First-principles data

gaseous YHEt2, name: diethylhydridoyttrium
functional: ωB97M-V//ωB97X-D3(BJ)
Y(5s) character of the attached electron's orbital in the anion's rearranged structure: 35 %
Y(4d) character of the attached electron's orbital in the anion's rearranged structure: 24 %
part of the additional electron's orbital in the structurally rearranged anion not attributable to the isolated atoms' occupied shells: 33 %
spatial extent (rms radius) of the excess-electron orbital in the anion at its rearranged geometry: 2.7 Å